We ran binary-encounter-Bethe (BEB) theory on G0W0 levels//ωB97X-D3(BJ) on gaseous Co(CO)3(NO) (name: tricarbonyl(nitrosyl)cobalt) (remark: not checked against measurements; spin-contaminated) and found that its electron-impact ionization rate coefficient (Maxwellian electrons, kT = 2 eV) is 3.9e-16 m³/s, its electron-impact ionization rate coefficient (Maxwellian electrons, kT = 3 eV) is 2.6e-15 m³/s, its electron-impact ionization rate coefficient (Maxwellian electrons, kT = 5 eV) is 1.6e-14 m³/s and its electron-impact ionization rate coefficient (Maxwellian electrons, kT = 10 eV) is 8.7e-14 m³/s.

When gaseous BMe3(thf) (name: trimethyl(tetrahydrofuran)boron) is calculated with binary-encounter-Bethe (BEB) theory on Hartree-Fock orbitals with an ωB97M-V threshold (remark: not checked against measurements), the electron-impact ionization rate coefficient (Maxwellian electrons, kT = 2 eV) is 3.6e-16 m³/s, the electron-impact ionization rate coefficient (Maxwellian electrons, kT = 3 eV) is 3.3e-15 m³/s, the electron-impact ionization rate coefficient (Maxwellian electrons, kT = 5 eV) is 2.4e-14 m³/s and the electron-impact ionization rate coefficient (Maxwellian electrons, kT = 10 eV) is 1.4e-13 m³/s.